Relaxed structures from a DFT study of interstitial He at the Lomer edge dislocation in Ge (Fd-3m)

They can include metastable forms and reference structures, such as a clean host or a free molecule. Learned potentials proposed many of the starting structures, and made any amorphous part.

The defect in the dipole's cell (Ge560He), relaxed in r2SCAN:
561
Lattice="19.962 -20.1924 -2.0262 19.9653 20.1924 1.9898 0 0 16.0607" pbc="T T T"
Ge 20.046 -18.035 -0.018
Ge 22.15 -16.591 -0.021
Ge 18.169 -16.548 -0.018
Ge 20.487 -12.27 -0.019
Ge 24.498 -12.272 -0.024
Ge 16.586 -12.209 -0.014
Ge 12.657 -12.084 -0.012
Ge 10.644 -10.761 -0.01
Ge 14.661 -10.762 -0.014
Ge 18.558 -10.791 -0.016
Ge 22.497 -10.821 -0.022
Ge 26.567 -10.849 -0.026
Ge 8.646 -6.772 -0.008
Ge 12.641 -6.77 -0.012
Ge 16.517 -6.607 -0.014
Ge 20.392 -6.491 -0.02
Ge 24.426 -6.452 -0.024
Ge 28.558 -6.309 -0.027
Ge 32.66 -6.31 -0.029
Ge 10.643 -5.474 -0.01
Ge 6.782 -5.264 -0.008
Ge 14.505 -5.264 -0.012
Ge 18.353 -5.056 -0.018
Ge 22.333 -5.033 -0.021
Ge 26.398 -4.956 -0.025
Ge 34.818 -4.958 -0.031
Ge 30.608 -4.778 -0.027
He 30.611 -1.366 -0.019
Ge 9.398 -1.31 -0.01
Ge 11.89 -1.311 -0.011
Ge 5.635 -0.822 -0.004
Ge 15.651 -0.821 -0.016
Ge 1.604 -0.746 -0.002
Ge 19.684 -0.746 -0.018
Ge 23.724 -0.693 -0.021
Ge 37.493 -0.692 -0.035
Ge 27.824 -0.544 -0.024
Ge 33.395 -0.543 -0.031
Ge 19.682 -19.444 1.99
Ge 22.332 -15.157 1.987
Ge 18.354 -15.131 1.991
Ge 20.392 -13.698 1.988
Ge 24.422 -13.739 1.983
Ge 16.518 -13.578 1.995
Ge 10.644 -9.425 1.997
Ge 14.661 -9.422 1.994
Ge 18.558 -9.397 1.992
Ge 22.498 -9.368 1.985
Ge 26.568 -9.345 1.982
Ge 30.608 -9.337 1.98
Ge 8.631 -8.102 1.999
Ge 12.656 -8.101 1.996
Ge 16.586 -7.978 1.993
Ge 20.486 -7.918 1.989
Ge 24.499 -7.919 1.984
Ge 28.581 -7.829 1.98
Ge 10.644 -4.172 1.997
Ge 6.87 -3.903 1.999
Ge 14.419 -3.903 1.995
Ge 18.17 -3.639 1.99
Ge 22.152 -3.599 1.986
Ge 26.265 -3.494 1.983
Ge 34.953 -3.495 1.977
Ge 30.61 -3.27 2.01
Ge 8.871 -2.598 1.998
Ge 12.416 -2.599 1.997
Ge 5.192 -2.219 2.003
Ge 16.096 -2.217 1.992
Ge 20.046 -2.154 1.99
Ge 24.067 -2.111 1.987
Ge 37.149 -2.11 1.972
Ge 28.236 -1.973 1.987
Ge 32.981 -1.975 1.98
Ge 8.273 1.971 2.001
Ge 13.015 1.971 1.994
Ge 4.104 2.112 2.005
Ge 17.185 2.113 1.99
Ge 21.207 2.157 1.987
Ge 25.157 2.222 1.986
Ge 36.061 2.224 1.976
Ge 28.835 2.611 1.983
Ge 32.385 2.61 1.983
Ge 10.643 3.239 1.998
Ge 6.301 3.495 2.001
Ge 14.986 3.495 1.994
Ge 19.1 3.602 1.99
Ge 23.082 3.643 1.987
Ge 26.831 3.911 1.983
Ge 34.387 3.913 1.98
Ge 30.61 4.182 1.982
Ge 8.619 7.826 1.999
Ge 12.671 7.826 1.996
Ge 16.754 7.919 1.993
Ge 20.767 7.921 1.988
Ge 24.667 7.983 1.984
Ge 28.597 8.107 1.982
Ge 10.645 9.333 1.998
Ge 14.684 9.342 1.995
Ge 18.755 9.37 1.991
Ge 22.695 9.401 1.985
Ge 26.592 9.428 1.983
Ge 24.736 13.585 1.983
Ge 16.83 13.739 1.993
Ge 20.861 13.701 1.989
Ge 22.899 15.135 1.987
Ge 18.92 15.159 1.99
Ge 20.045 -18.035 3.997
Ge 22.15 -16.591 3.994
Ge 18.169 -16.548 3.997
Ge 20.487 -12.27 3.997
Ge 24.498 -12.272 3.991
Ge 16.586 -12.208 4.002
Ge 12.658 -12.083 4.004
Ge 10.644 -10.761 4.005
Ge 14.661 -10.761 4.002
Ge 18.558 -10.791 4
Ge 22.497 -10.821 3.993
Ge 26.567 -10.85 3.989
Ge 8.646 -6.772 4.007
Ge 12.641 -6.77 4.003
Ge 16.517 -6.607 4.001
Ge 20.392 -6.491 3.995
Ge 24.425 -6.453 3.991
Ge 28.552 -6.316 3.992
Ge 32.665 -6.317 3.99
Ge 10.643 -5.473 4.005
Ge 6.782 -5.264 4.007
Ge 14.505 -5.264 4.003
Ge 18.353 -5.056 3.998
Ge 22.333 -5.034 3.994
Ge 26.397 -4.957 3.991
Ge 34.818 -4.958 3.985
Ge 30.608 -4.797 4.004
Ge 9.398 -1.31 4.005
Ge 11.89 -1.311 4.005
Ge 5.635 -0.822 4.011
Ge 15.652 -0.82 3.999
Ge 1.604 -0.746 4.013
Ge 19.685 -0.746 3.997
Ge 23.726 -0.693 3.994
Ge 37.491 -0.691 3.98
Ge 27.829 -0.554 3.991
Ge 33.39 -0.554 3.983
Ge 7.863 0.555 4.008
Ge 13.423 0.556 4.001
Ge 3.76 0.694 4.013
Ge 17.527 0.696 3.998
Ge 21.569 0.749 3.995
Ge 25.601 0.824 3.993
Ge 35.616 0.826 3.982
Ge 29.363 1.314 3.985
Ge 31.856 1.314 3.985
Ge 10.645 4.774 4.005
Ge 6.434 4.957 4.009
Ge 14.855 4.957 4.002
Ge 18.921 5.035 3.997
Ge 22.9 5.06 3.995
Ge 26.746 5.271 3.991
Ge 34.472 5.272 3.987
Ge 30.611 5.482 3.989
Ge 8.592 6.307 4.006
Ge 12.696 6.306 4.004
Ge 16.828 6.453 4.001
Ge 20.861 6.494 3.997
Ge 24.735 6.613 3.992
Ge 28.611 6.777 3.99
Ge 32.608 6.779 3.986
Ge 14.686 10.846 4.003
Ge 18.756 10.822 3.999
Ge 22.695 10.796 3.993
Ge 26.592 10.768 3.991
Ge 24.668 12.214 3.991
Ge 16.754 12.272 4.001
Ge 20.765 12.274 3.996
Ge 12.672 12.362 4.004
Ge 19.102 16.593 3.998
Ge 23.084 16.552 3.995
Ge 21.207 18.038 3.995
Ge 19.682 -19.444 6.005
Ge 22.332 -15.157 6.002
Ge 18.353 -15.131 6.006
Ge 20.392 -13.698 6.003
Ge 24.422 -13.739 5.998
Ge 16.516 -13.58 6.009
Ge 10.644 -9.425 6.012
Ge 14.661 -9.421 6.009
Ge 18.558 -9.396 6.007
Ge 22.497 -9.369 6.001
Ge 26.567 -9.347 5.998
Ge 30.608 -9.339 5.995
Ge 8.631 -8.101 6.014
Ge 12.656 -8.1 6.011
Ge 16.586 -7.977 6.008
Ge 20.487 -7.918 6.004
Ge 24.499 -7.92 5.999
Ge 28.579 -7.833 5.998
Ge 10.643 -4.172 6.013
Ge 6.87 -3.903 6.014
Ge 14.419 -3.903 6.011
Ge 18.17 -3.639 6.005
Ge 22.153 -3.599 6.001
Ge 26.268 -3.494 5.998
Ge 34.95 -3.495 5.992
Ge 30.609 -3.243 5.997
Ge 8.871 -2.597 6.013
Ge 12.416 -2.599 6.012
Ge 5.191 -2.219 6.018
Ge 16.096 -2.217 6.007
Ge 20.047 -2.154 6.005
Ge 24.068 -2.111 6.002
Ge 37.147 -2.11 5.987
Ge 28.238 -1.97 5.998
Ge 32.978 -1.97 5.991
Ge 8.273 1.971 6.016
Ge 13.015 1.971 6.009
Ge 4.104 2.112 6.02
Ge 17.186 2.113 6.005
Ge 21.207 2.156 6.002
Ge 25.157 2.221 6
Ge 36.061 2.223 5.989
Ge 28.838 2.603 5.994
Ge 32.382 2.601 5.993
Ge 10.643 3.238 6.013
Ge 6.301 3.495 6.016
Ge 14.986 3.495 6.01
Ge 19.101 3.601 6.005
Ge 23.083 3.643 6.002
Ge 26.834 3.907 5.997
Ge 34.383 3.908 5.993
Ge 30.61 4.177 5.994
Ge 8.619 7.825 6.014
Ge 12.671 7.825 6.012
Ge 16.755 7.919 6.008
Ge 20.767 7.921 6.003
Ge 24.667 7.984 5.999
Ge 28.597 8.107 5.997
Ge 10.645 9.333 6.013
Ge 14.684 9.342 6.01
Ge 18.755 9.37 6.007
Ge 22.694 9.402 6.001
Ge 26.592 9.429 5.999
Ge 24.736 13.585 5.998
Ge 16.83 13.739 6.009
Ge 20.861 13.701 6.004
Ge 22.899 15.135 6.002
Ge 18.92 15.159 6.005
Ge 20.045 -18.035 8.012
Ge 22.15 -16.591 8.009
Ge 18.169 -16.548 8.012
Ge 20.487 -12.27 8.011
Ge 24.497 -12.273 8.006
Ge 16.586 -12.208 8.015
Ge 12.658 -12.083 8.017
Ge 26.565 -10.852 8.005
Ge 10.643 -10.761 8.02
Ge 14.661 -10.761 8.016
Ge 18.558 -10.791 8.014
Ge 22.497 -10.821 8.008
Ge 8.646 -6.772 8.022
Ge 12.641 -6.77 8.018
Ge 16.517 -6.607 8.016
Ge 20.393 -6.491 8.011
Ge 24.425 -6.453 8.006
Ge 28.556 -6.31 8.004
Ge 32.661 -6.311 8.001
Ge 10.643 -5.473 8.02
Ge 6.782 -5.264 8.022
Ge 14.505 -5.264 8.018
Ge 18.353 -5.056 8.013
Ge 22.333 -5.033 8.01
Ge 26.398 -4.957 8.005
Ge 34.818 -4.958 7.999
Ge 30.608 -4.778 8.003
Ge 9.398 -1.31 8.021
Ge 11.89 -1.311 8.02
Ge 5.635 -0.822 8.026
Ge 15.652 -0.821 8.014
Ge 1.604 -0.746 8.028
Ge 19.685 -0.746 8.012
Ge 23.726 -0.693 8.009
Ge 37.491 -0.692 7.995
Ge 27.831 -0.554 8.006
Ge 33.387 -0.553 7.998
Ge 7.863 0.555 8.024
Ge 13.423 0.556 8.017
Ge 3.76 0.694 8.028
Ge 17.528 0.695 8.013
Ge 21.569 0.749 8.01
Ge 25.602 0.823 8.008
Ge 35.616 0.825 7.996
Ge 29.363 1.315 8.002
Ge 31.855 1.315 8.002
Ge 10.645 4.774 8.021
Ge 6.434 4.957 8.024
Ge 14.856 4.957 8.017
Ge 18.921 5.035 8.012
Ge 22.9 5.06 8.009
Ge 26.748 5.268 8.004
Ge 34.47 5.269 8
Ge 30.61 5.478 8.002
Ge 8.592 6.306 8.022
Ge 12.696 6.306 8.019
Ge 16.828 6.452 8.016
Ge 20.861 6.494 8.012
Ge 24.736 6.612 8.006
Ge 28.612 6.776 8.004
Ge 32.606 6.777 8
Ge 14.687 10.845 8.019
Ge 18.756 10.822 8.014
Ge 22.695 10.796 8.008
Ge 26.592 10.769 8.006
Ge 24.667 12.215 8.006
Ge 16.754 12.271 8.016
Ge 20.765 12.274 8.011
Ge 12.673 12.359 8.022
Ge 19.101 16.593 8.013
Ge 23.083 16.552 8.01
Ge 21.206 18.038 8.01
Ge 19.682 -19.443 10.02
Ge 22.332 -15.158 10.017
Ge 18.354 -15.131 10.02
Ge 20.392 -13.698 10.018
Ge 24.422 -13.74 10.014
Ge 16.518 -13.578 10.023
Ge 10.644 -9.425 10.027
Ge 14.661 -9.422 10.024
Ge 18.558 -9.397 10.022
Ge 22.497 -9.369 10.016
Ge 26.567 -9.347 10.011
Ge 30.608 -9.338 10.009
Ge 8.631 -8.102 10.029
Ge 12.656 -8.1 10.026
Ge 16.585 -7.977 10.023
Ge 20.486 -7.918 10.019
Ge 24.499 -7.92 10.014
Ge 28.579 -7.833 10.009
Ge 10.643 -4.172 10.028
Ge 6.87 -3.903 10.03
Ge 14.419 -3.903 10.026
Ge 18.17 -3.639 10.02
Ge 22.153 -3.599 10.017
Ge 26.268 -3.494 10.012
Ge 34.95 -3.495 10.007
Ge 30.61 -3.241 10.008
Ge 8.871 -2.598 10.028
Ge 12.416 -2.599 10.027
Ge 5.191 -2.219 10.033
Ge 16.096 -2.217 10.022
Ge 20.047 -2.154 10.02
Ge 24.069 -2.111 10.017
Ge 37.147 -2.11 10.003
Ge 28.238 -1.969 10.013
Ge 32.979 -1.969 10.006
Ge 8.273 1.971 10.031
Ge 13.015 1.971 10.024
Ge 4.104 2.112 10.035
Ge 17.186 2.113 10.02
Ge 21.207 2.157 10.017
Ge 25.157 2.221 10.015
Ge 36.061 2.223 10.004
Ge 28.838 2.603 10.01
Ge 32.382 2.602 10.01
Ge 10.643 3.238 10.028
Ge 6.301 3.495 10.031
Ge 14.986 3.495 10.025
Ge 19.101 3.601 10.02
Ge 23.083 3.643 10.017
Ge 26.834 3.907 10.011
Ge 34.383 3.908 10.008
Ge 30.61 4.177 10.009
Ge 8.619 7.825 10.03
Ge 12.672 7.824 10.027
Ge 16.755 7.918 10.023
Ge 20.767 7.921 10.018
Ge 24.667 7.984 10.013
Ge 28.597 8.107 10.011
Ge 10.645 9.331 10.028
Ge 14.686 9.34 10.025
Ge 18.755 9.37 10.022
Ge 22.695 9.402 10.015
Ge 26.592 9.429 10.013
Ge 24.736 13.585 10.014
Ge 16.83 13.739 10.024
Ge 20.86 13.701 10.019
Ge 22.899 15.135 10.017
Ge 18.919 15.159 10.021
Ge 20.046 -18.035 12.027
Ge 22.15 -16.591 12.024
Ge 18.17 -16.548 12.027
Ge 20.487 -12.27 12.027
Ge 24.498 -12.272 12.022
Ge 16.585 -12.208 12.031
Ge 12.657 -12.084 12.033
Ge 10.644 -10.761 12.035
Ge 14.661 -10.762 12.032
Ge 18.558 -10.791 12.029
Ge 22.497 -10.821 12.023
Ge 26.567 -10.85 12.02
Ge 8.646 -6.772 12.037
Ge 12.641 -6.77 12.033
Ge 16.517 -6.607 12.031
Ge 20.392 -6.491 12.026
Ge 24.425 -6.452 12.021
Ge 28.553 -6.316 12.015
Ge 32.665 -6.316 12.013
Ge 10.643 -5.474 12.035
Ge 6.782 -5.264 12.037
Ge 14.505 -5.264 12.033
Ge 18.353 -5.056 12.028
Ge 22.333 -5.034 12.025
Ge 26.398 -4.957 12.02
Ge 34.818 -4.958 12.014
Ge 30.608 -4.796 12.001
Ge 9.398 -1.31 12.036
Ge 11.89 -1.311 12.035
Ge 5.635 -0.822 12.041
Ge 15.652 -0.82 12.03
Ge 1.604 -0.746 12.043
Ge 19.685 -0.746 12.028
Ge 23.726 -0.693 12.024
Ge 37.492 -0.691 12.01
Ge 27.828 -0.553 12.02
Ge 33.39 -0.553 12.014
Ge 7.863 0.555 12.039
Ge 13.423 0.556 12.032
Ge 3.76 0.694 12.043
Ge 17.527 0.696 12.028
Ge 21.568 0.749 12.025
Ge 25.601 0.824 12.022
Ge 35.617 0.826 12.011
Ge 29.363 1.314 12.018
Ge 31.856 1.314 12.018
Ge 10.645 4.774 12.036
Ge 6.434 4.957 12.039
Ge 14.856 4.957 12.032
Ge 18.921 5.035 12.028
Ge 22.9 5.06 12.024
Ge 26.746 5.271 12.017
Ge 34.473 5.272 12.013
Ge 30.611 5.483 12.014
Ge 8.592 6.306 12.037
Ge 12.696 6.306 12.034
Ge 16.828 6.452 12.031
Ge 20.861 6.494 12.027
Ge 24.734 6.613 12.02
Ge 28.611 6.777 12.018
Ge 32.608 6.779 12.014
Ge 14.687 10.845 12.032
Ge 18.756 10.822 12.029
Ge 22.695 10.796 12.023
Ge 26.592 10.768 12.021
Ge 24.668 12.214 12.021
Ge 16.754 12.272 12.031
Ge 20.765 12.274 12.026
Ge 12.673 12.359 12.032
Ge 19.101 16.593 12.029
Ge 23.083 16.552 12.025
Ge 21.206 18.038 12.025
Ge 19.683 -19.443 14.035
Ge 22.332 -15.157 14.033
Ge 18.353 -15.131 14.036
Ge 20.392 -13.698 14.034
Ge 24.422 -13.739 14.029
Ge 16.517 -13.578 14.039
Ge 10.644 -9.425 14.043
Ge 14.661 -9.422 14.039
Ge 18.558 -9.397 14.037
Ge 22.498 -9.368 14.031
Ge 26.568 -9.345 14.027
Ge 30.608 -9.337 14.025
Ge 8.631 -8.102 14.045
Ge 12.656 -8.101 14.041
Ge 16.585 -7.978 14.039
Ge 20.486 -7.918 14.034
Ge 24.499 -7.919 14.029
Ge 28.581 -7.83 14.026
Ge 10.643 -4.173 14.043
Ge 6.87 -3.903 14.045
Ge 14.419 -3.903 14.041
Ge 18.17 -3.639 14.035
Ge 22.152 -3.599 14.032
Ge 26.265 -3.493 14.028
Ge 34.953 -3.494 14.022
Ge 30.61 -3.27 13.996
Ge 8.871 -2.598 14.043
Ge 12.416 -2.599 14.042
Ge 5.192 -2.219 14.048
Ge 16.096 -2.217 14.037
Ge 20.046 -2.154 14.035
Ge 24.066 -2.11 14.032
Ge 37.149 -2.11 14.018
Ge 28.236 -1.972 14.024
Ge 32.981 -1.973 14.017
Ge 8.273 1.971 14.046
Ge 13.015 1.971 14.04
Ge 17.185 2.113 14.036
Ge 21.207 2.157 14.032
Ge 25.157 2.223 14.029
Ge 36.062 2.224 14.018
Ge 28.835 2.613 14.02
Ge 32.385 2.612 14.02
Ge 10.643 3.238 14.043
Ge 6.301 3.495 14.047
Ge 14.986 3.495 14.04
Ge 19.1 3.601 14.036
Ge 23.082 3.643 14.032
Ge 26.83 3.912 14.025
Ge 34.387 3.913 14.021
Ge 30.61 4.183 14.021
Ge 8.619 7.825 14.045
Ge 12.671 7.825 14.042
Ge 16.755 7.919 14.039
Ge 20.767 7.921 14.033
Ge 24.667 7.983 14.029
Ge 28.597 8.107 14.026
Ge 10.645 9.333 14.043
Ge 14.684 9.342 14.041
Ge 18.755 9.37 14.037
Ge 22.695 9.402 14.03
Ge 26.592 9.428 14.028
Ge 24.736 13.585 14.029
Ge 16.83 13.739 14.039
Ge 20.861 13.701 14.034
Ge 22.899 15.135 14.032
Ge 18.92 15.159 14.036
Ge 4.104 2.112 14.05
Ge 13.423 0.556 16.047
Ge 17.527 0.695 16.043
Ge 21.568 0.749 16.04
Ge 25.597 0.826 16.038
Ge 35.62 0.828 16.027
Ge 29.356 1.336 16.031
Ge 31.862 1.337 16.031
Ge 14.855 4.957 16.047
Ge 18.921 5.035 16.043
Ge 22.9 5.06 16.04
Ge 26.747 5.27 16.035
Ge 34.472 5.271 16.03
Ge 30.611 5.48 16.032
Ge 12.696 6.306 16.05
Ge 16.828 6.452 16.046
Ge 20.861 6.494 16.042
Ge 24.735 6.613 16.036
Ge 28.612 6.776 16.034
Ge 32.607 6.778 16.03
Ge 14.686 10.847 16.048
Ge 18.756 10.822 16.045
Ge 22.695 10.796 16.038
Ge 26.593 10.768 16.036
Ge 24.668 12.214 16.037
Ge 16.754 12.272 16.046
Ge 20.765 12.274 16.041
Ge 19.102 16.593 16.044
Ge 23.084 16.552 16.04
Ge 21.207 18.038 16.041
Ge 7.863 0.555 16.054
Ge 3.76 0.694 16.058
Ge 10.645 4.774 16.051
Ge 6.434 4.957 16.054
Ge 8.592 6.307 16.052
Ge 12.672 12.363 16.05
